compound & case & theory & remark & net Ir growth per cycle (100 °C) [atoms/nm²] & net Ir growth per cycle (200 °C) [atoms/nm²] & net Ir growth per cycle (300 °C) [atoms/nm²] & net Ir growth per cycle (400 °C) [atoms/nm²] \\
\hline
Ir deposition on an Ir(100) substrate by thermal ALD with sequential exposures to Ir(C5H7O2)(CO)2 and H2O & doses: 10 Pa for 2 s then 100 Pa for 10 s, with 5 s purges, acac: acetylacetonate & a mean-field microkinetic model on r²SCAN+rVV10//rev-vdW-DF2 (worse than guessing on published processes) & this model missed its lab check; the model has no sink for the precursor's carbon, so any that stays limits growth; self-limited growth & 1.1 & 3.1 & 2.7 & 2.5 \\